DFT results

Task: estimate the a thermal average over PBEsol's bands (fitted to HSE06's) result for chalcopyrite-type NaPN₂.
Answer: hole transport effective mass m*σ from HSE06 bands 2.048 mₑ

Task: estimate the a thermal average over PBEsol's bands (fitted to HSE06's, with spin-orbit coupling) result for Cd₄BeTe₅ [I4̄].
Answer: hole transport effective mass m*σ from HSE06 bands 0.546 mₑ

Task: estimate the a thermal average over PBEsol's bands (fitted to HSE06's, with spin-orbit coupling) result for MgZrN₂ [I4₁/amd].
Answer: hole transport effective mass m*σ from HSE06 bands 0.716 mₑ

Q: What does a thermal average over PBEsol's bands (fitted to HSE06's, with spin-orbit coupling) give for InAlP₂ [P4̄m2]?
A: The hole transport effective mass m*σ from HSE06 bands is 0.528 mₑ.

Q: What does a thermal average over PBEsol's bands (fitted to HSE06's) give for orthorhombic InS [Pnnm]?
A: The hole transport effective mass m*σ from HSE06 bands is 0.434 mₑ.

Task: estimate the a thermal average over PBEsol's bands (fitted to HSE06's, with spin-orbit coupling) result for RbNaTa₂O₆ [P4/mmm].
Answer: hole transport effective mass m*σ from HSE06 bands 2.046 mₑ

Task: estimate the a thermal average over PBEsol's bands (fitted to HSE06's, with spin-orbit coupling) result for wurtsalt ZnZrN₂.
Answer: hole transport effective mass m*σ from HSE06 bands 0.654 mₑ

Q: What does a thermal average over PBEsol's bands (fitted to HSE06's, with spin-orbit coupling) give for calcium monophosphide [P6̄2m]?
A: The hole transport effective mass m*σ from HSE06 bands is 0.532 mₑ.

Task: estimate the a thermal average over PBEsol's bands (fitted to HSE06's) result for aluminium sulphide [R3̄c].
Answer: hole transport effective mass m*σ from HSE06 bands 0.849 mₑ

Q: What does a thermal average over PBEsol's bands (fitted to HSE06's, with spin-orbit coupling) give for chalcopyrite MgSiP2 [I-42d]?
A: The hole transport effective mass m*σ from HSE06 bands is 0.520 mₑ.

Task: estimate the a thermal average over PBEsol's bands (fitted to HSE06's, with spin-orbit coupling) result for zirconium triselenide [P2₁/m].
Answer: hole transport effective mass m*σ from HSE06 bands 0.596 mₑ

Task: estimate the a thermal average over PBEsol's bands (fitted to HSE06's, with spin-orbit coupling) result for AgZn₂InTe₄ [I4̄2m].
Answer: hole transport effective mass m*σ from HSE06 bands 0.497 mₑ

Task: estimate the a thermal average over PBEsol's bands (fitted to HSE06's, with spin-orbit coupling) result for chalcopyrite-type zinc germanium diphosphide.
Answer: hole transport effective mass m*σ from HSE06 bands 0.440 mₑ

Task: estimate the a thermal average over PBEsol's bands (fitted to HSE06's) result for Cs3ErS3 [C2/m].
Answer: hole transport effective mass m*σ from HSE06 bands 4.704 mₑ